Simulation summary

rev-vdW-DF2 predicts that lone molybdenum adatom on suspended monolayer 1H-TaS$_2$ with a tantalum monovacancy (remark: not checked against measurements; the atom falls into the opening, which then holds it; a hop in from further out wasn't calculated; leaving the opening costs more) has a through-sheet diffusion barrier from where the atom lands of 0.00 eV. optB88-vdW//rev-vdW-DF2 gives the elementary step cyclo[CCCHCHCHCH]* → cyclo[CCCCHCHCH]* + H* over Si-terminated WSi$_2$(112) (tetragonal phase) (remark: the same calculation in rev-vdW-DF2 missed its lab check; a much lower path may exist) an intrinsic activation energy of the surface step, from the adsorbed reactant of 1.49 eV. transition-state theory on rev-vdW-DF2//r²SCAN+rVV10 gives the reaction HfCl4 → HfCl4* (between the inhibitors) at a full inhibitor layer of acetylacetone (enol) (bound by Hacac → C5H7O2* + ½ H2; 3.4 per nm²), less one molecule per cell, on TiN(100) (clean surface) (cell footprint 1.78 nm², gas pressure set to 10 Pa) (remark: not checked against measurements; from a constrained structure, not a true saddle; the top may be a constrained point on the way into the layer; with estimated vibrations) a log10 of the site-normalised net rate (s⁻¹) at 150 °C, parallel reactions not considered of 4.2, a log10 of the site-normalised net rate (s⁻¹) at 250 °C, parallel reactions not considered of 2.5 and a log10 of the site-normalised net rate (s⁻¹) at 350 °C, parallel reactions not considered of 0.1. LAK on r²SCAN geometries predicts that a Zn atom (bonded to 4 O; 2.46 Å from the defect) at an O vacancy holding one H (charge -1; as H on metal; the missing O was bonded to 2 In and 1 Zn; nearest metals In at 1.6 Å, In at 1.8 Å, Zn at 2.2 Å, Zn at 2.6 Å and In at 3.4 Å) in amorphous InGaZnO$_4$ with a low mass density of 5.24 g cm⁻³ (remark: such values missed their lab check; a learned potential made the glass; metals trap two of the electrons, and in HSE06 such forms are almost never as stable as charge +1) has a C_Q(⁶⁷Zn) of 20.7 MHz. RPBE-D3//r²SCAN+rVV10 predicts that H$_2$O$_2$* on rutile TiO$_2$(110) chlorinated with 2.6 on-top and 2.6 bridging Cl per nm² (adsorbed as the whole molecule, 0.87 per square nanometre) (remark: not checked against measurements; depends on the slab's thickness; at best metastable, as a reacted form is lower in r2SCAN+rVV10) has an adsorption energy E$_{ads}$ (negative = exothermic) of -0.91 eV. r²SCAN+rVV10 gives the etch step *Hf + *OH + HBr(g) → *Hf-Br + H2O(g) (HBr turning OH into H2O; once the site has reacted with 1 HBr) on bare monoclinic HfO2(-111) (1.31 nm² cell) (remark: not checked against measurements) a reaction barrier with respect to the adsorbed reactant of 0.12 eV, an apparent activation barrier relative to the separated reactants of -0.39 eV and a reverse activation energy from the adsorbed products of 0.53 eV. transition-state theory on HSE06-D3(BJ)//r²SCAN+rVV10 predicts that the reaction O-[C3H7Cl2Si]* + MoO2Cl2 → O-MoOCl2(O[C3H7Cl2Si])* at a full inhibitor layer of trichloro(propyl)silane (bound by Si(nPr)Cl3 + H* → SiC3H7Cl2* + HCl; 2.7 per nm²), less one molecule per cell, on amorphous Al2O3 with 7.2 OH per nm² (1.11 nm² cell, gas at 10 Pa) (remark: not checked against measurements; from a constrained structure, not a true saddle; one patch of a glass that a learned potential made; the product can fall back, so it assumes a further step that takes 1 s; the slab has a lower form; with estimated vibrations) has a log10 of the site-normalised net rate (s⁻¹) at 250 °C, parallel reactions not considered of -4.3, a log10 of the site-normalised net rate (s⁻¹) at 400 °C, parallel reactions not considered of -6.6 and a log10 of the site-normalised net rate (s⁻¹) at 550 °C, parallel reactions not considered of -8.0. DFT (PBEsol) predicts that polar orthorhombic (Pca21) Hf$_{0.5}$Zr$_{0.5}$O$_2$ with Zn on 9.38% of the cation sites and compensating vacancies on 4.69% of the O sites (fully relaxed, single Zr$_{15}$Hf$_{14}$Zn$_3$O$_{61}$ SQS) (remark: not checked against measurements) has a unit-cell edge length a of 5.200 Å, a unit-cell dimension along the b axis of 5.036 Å and a c-axis length of 5.068 Å.